Simulation summary

Q: What does PBE0-D3(BJ)/SMD//B3LYP-D4 give for aqueous-phase scission of the silicon–oxygen bond in Si(OH)2F-OSi(OH)3 (a molecular model for SiO2) by HF (6 additional explicit water molecules, 1 M etchant, associative mechanism) (remark: this method missed its lab check)?
A: The G_rel of the product complex (25 °C, reference: infinitely separated reactants) is 7.0 kJ/mol.

Task: estimate the ωB97M-V/C-PCM//B3LYP-D4 result for Ta–O bond cleavage in TaO(OH)2-OTaO(OH)2 (a cluster model of Ta2O5) by aqueous NH2OH attacking through its O atom (1 M etchant, 3 more waters treated explicitly, bond from the metal to the incoming group forms first) (remark: this method missed its lab check; includes the metal's uptake of water; the metal may hold too few waters; forms with a further bridge, which can be much lower, were left out).
Answer: G_rel of the product complex (25 °C, reference: infinitely separated reactants) -86.1 kJ/mol

Task: estimate the LC-ωPBE-D3(BJ)/SMD//B3LYP-D4 result for the breaking of the germanium-germanium bond in GeH2(GeH3)-GeH3 (a molecular model of germanium) by the HF2⁻ ion in water (4 additional explicit water molecules, 1 M etchant, direct pathway without adduct formation) (remark: this method missed its lab check; a structure keeps a stray imaginary mode).
Answer: G_rel of the product complex (25 °C, reference: infinitely separated reactants) 32.6 kJ/mol

Task: estimate the ωB97M-V/SMD//B3LYP-D4 result for the aqueous cleavage of the Ge-O bond of Ge(OH)3-OSiH3 (a cluster model of SiGe's oxide) by H3PO4 (6 further explicit waters, etchant at 1 mol/L, associative path) (remark: this method missed its lab check).
Answer: G_rel of the product complex (25 °C, reference: infinitely separated reactants) 32.5 kJ/mol

Q: What does LC-ωPBE-D3(BJ)/SMD//B3LYP-D4 give for Si–O bond scission by H3PO4(aq) in the SiF3-OB(OH)2 cluster model of borosilicate glass (3 additional explicit water molecules, 1 M etchant, associative mechanism) (remark: this method missed its lab check)?
A: The G_rel of the product complex (25 °C, reference: infinitely separated reactants) is 4.1 kJ/mol.

Task: estimate the LC-ωPBE-D3(BJ)/SMD//B3LYP-D4 result for Zr–O bond cleavage by F⁻ in the zirconium silicate cluster model Zr(OH)3-OSi(OH)3 in aqueous solution (1 M etchant, 3 more waters treated explicitly, bond from the metal to the incoming group forms first) (remark: this method missed its lab check; includes the metal's uptake of water; the metal may hold too few waters; forms with a further bridge, which can be much lower, were left out).
Answer: G_rel of the product complex (25 °C, reference: infinitely separated reactants) -31.6 kJ/mol

Task: estimate the ωB97M-V/SMD//B3LYP-D4 result for the cleavage of the Al–F bond in AlF2(H2O)3-F by aqueous HF (1 M etchant, 3 more waters treated explicitly, bond from the metal to the incoming group forms first) (remark: this method missed its lab check).
Answer: G_rel of the product complex (25 °C, reference: infinitely separated reactants) -3.8 kJ/mol

Task: estimate the ωB97M-V/SMD//B3LYP-D4 result for the aqueous cleavage of the B-N bond of B(NH2)2-NHB(NH2)2 (a cluster model of boron nitride) by OH⁻ (3 further explicit waters, etchant at 1 mol/L, associative path) (remark: this method missed its lab check).
Answer: G_rel of the product complex (25 °C, reference: infinitely separated reactants) -2.4 kJ/mol